compound & space group & case & theory & remark & surface energy [J/m²] \\
\hline
hexagonal PbTl$_{3}$ & P6$_{3}$/mmc, No. 194 & (0001) surface plane, film 11.2 angstroms in thickness & rev-vdW-DF2 & doubtful: it includes the strain energy of another functional's geometry & 0.37 \\
monoclinic GaK$_{3}$P$_{2}$ & C2/c, No. 15 & (110) surface plane, film 7.3 angstroms in thickness & PBE & - & 0.20 \\
C54 TiSi$_{2}$ & - & (010) surface plane, film 10.2 angstroms in thickness & PBEsol & doubtful: it includes the strain energy of another functional's geometry & 2.24 \\
rhombohedral Fe$_{6}$LiGe$_{4}$ & R$\bar{3}$m, No. 166 & (0001) surface plane, film 6.4 angstroms in thickness & PBEsol & - & 1.77 \\